Q: What does PET-OMAD-S+D3(BJ) (machine-learned potential) give for InGaSSe (P$\bar{6}$m2, No. 187)?
A: The min. optical phonon freq. at Γ (imag. as negative) is 24.82 cm^-1.